DFT results

r²SCAN+D3(BJ) gives the S$_{\mathrm{Se}}$[0] defect (site 1 of 7) in ZrSn$_{3}$SSe$_{7}$ (space group #1) (24-atom host supercell, chemical potentials taken from the elemental phases) a formation energy of -0.38 eV.
r²SCAN+rVV10 gives the O$_{\mathrm{i}}$[0] defect in yttrium gallium iodide YGaI$_{4}$ (space group #12) (36-atom host supercell, chemical potentials taken from the elemental phases) a formation energy of -1.90 eV.
DFT (r2SCAN) predicts that the H$_{\mathrm{i}}$[0] defect in sodium strontium lead chloride Na$_{2}$SrPbCl$_{6}$ (space group #146) (40-atom host supercell, chemical potentials taken from the elemental phases) has a formation energy of 2.84 eV.
MACE-MPA-0 (machine-learned potential) predicts that the V$_{\mathrm{Ba}}$[0] defect (next to 2 Ba, 6 Ca and 4 Sr) in intermetallic Ba$_{3}$Sr$_{3}$Ca$_{8}$ (space group #2) (28-atom host supercell, chemical potentials taken from the elemental phases) has a formation energy of 0.87 eV.
hybrid DFT (HSE06) predicts that the Se$_{\mathrm{i}}$[0] defect in ordered WSe$_{1.5}$Te$_{0.5}$ (space group #187) (48-atom host supercell, chemical potentials taken from the elemental phases) (remark: doubtful: it includes the strain energy of another functional's geometry) has a formation energy of 1.66 eV.
hybrid DFT (HSE06) predicts that a neutral Ta vacancy in TaNbC (space group P3m1) (27-atom cell, from the pure elements) (remark: doubtful: it includes the strain energy of another functional's geometry) has a formation energy of 5.68 eV.
AM05 gives a neutral Mo interstitial in MoSn3S4Te4 (space group Cm) (24-atom cell, from the pure elements) (remark: doubtful: it includes the strain energy of another functional's geometry) a formation energy of -0.18 eV.
DFT (PBEsol) gives the V$_{\mathrm{Si}}$[0] defect (site 3 of 7) in GeSi$_{13}$ (space group #1) (Ge-rich environment, 42 atoms per supercell) a formation energy of 3.31 eV.
DFT (r2SCAN) predicts that the Cu$_{\mathrm{i}}$[0] defect in intermetallic CaCu$_{2}$Al (space group #166) (32-atom host supercell, chemical potentials taken from the elemental phases) has a formation energy of 0.75 eV.
hybrid DFT (HSE06) gives a neutral Sc vacancy in Sc6In2N (space group Fm-3m) (36-atom cell, from the pure elements) (remark: doubtful: it includes the strain energy of another functional's geometry) a formation energy of 1.30 eV.
DFT (r2SCAN) gives the V$_{\mathrm{O}}$[0] defect (site 2 of 2) in rhodium molybdenum oxide Rh$_{2}$MoO$_{6}$ (space group #136) (36-atom host supercell, chemical potentials taken from the elemental phases) a formation energy of 3.26 eV.
hybrid DFT (HSE06) predicts that the V$_{\mathrm{Zn}}$[0] defect (site 3 of 3) in intermetallic Sr$_{5}$Zn$_{6}$ (space group #65) (Sr-rich environment, 33 atoms per supercell) (remark: doubtful: it includes the strain energy of another functional's geometry) has a formation energy of 0.35 eV.
MACE-MPA-0 (machine-learned potential) gives the V$_{\mathrm{As}}$[0] defect in cesium rubidium gold arsenide CsRb$_{2}$Au$_{3}$As$_{2}$ (space group #166) (32-atom host supercell, chemical potentials taken from the elemental phases) a formation energy of 1.67 eV.
PBEsol+D3(BJ) gives the V$_{\mathrm{As}}$[0] defect (next to 2 Al and 2 Ga) in GaAlBAs$_{3}$ (space group #44) (54-atom host supercell, chemical potentials taken from the elemental phases) (remark: doubtful: it includes the strain energy of another functional's geometry) a formation energy of 2.22 eV.
DFT (PBEsol) gives the V$_{\mathrm{Co}}$[0] defect (next to 4 Ag, 4 Co and 4 Nb) in intermetallic TiNbCo$_{4}$Ag$_{2}$ (space group #115) (32-atom host supercell, chemical potentials taken from the elemental phases) a formation energy of 1.64 eV.
r²SCAN+rVV10 gives the V$_{\mathrm{Pb}}$[0] defect (site 1 of 2) in lead hafnium tin oxide Pb$_{2}$HfSnO$_{6}$ (space group #146) (30-atom host supercell, chemical potentials taken from the elemental phases) (remark: doubtful: it includes the strain energy of another functional's geometry) a formation energy of 4.85 eV.